Simulation summary

Compound & Symmetry & Case & Functional & Net magnetic moment [μB/atom] \\
\hline
Fe2O3Pr2Se2(100) surface & I4/mmm, no. 139 & 3.9 Å slab & PBEsol+SOC & 1.22 \\
CoPdTi4 & P4/mmm, no. 123 & - & hybrid DFT (HSE06) & 0.12 \\